Calculated properties

Q: What does RPBE//r²SCAN+rVV10 give for the reaction Zr* + 4 F* + 3 HBr(g) → ZrFBr3(g) + 3 HF(g) at the added Zr atom (originally bonded to 6 F) on β-ZrF$_{4}$(100) + 1 ZrF$_{4}$ unit (1.54 nm² cell) (remark: r2SCAN+rVV10 missed its lab check on which materials etch)?
A: The overall reaction energy, normalized per atom removed is 0.50 eV.

Task: estimate the r²SCAN with half a core hole result for an O atom (neighbours Zn at 1.92 Å (which has 4 O), Zn at 1.93 Å (4 O), Zn at 1.98 Å (4 O), Zn at 2.11 Å (5 O)) in amorphous ternary oxide containing indium and zinc in a mole ratio of 1 to 5 (defect-free, quenched sample 6, 1 eV broadening, energy scale calibrated to ZnO's measured peak) (remark: not checked against measurements; a learned potential made the glass).
Answer: O K-edge absorption cross section at the 1st of 4 peaks 0.89 Mb, peak absorption cross section at the oxygen K edge (2nd peak out of 4) 0.98 Mb, O K-edge XANES peak cross-section (peak 3 of 4) 0.81 Mb and photoabsorption cross-section σ at O K-edge peak 4 of 4 0.45 Mb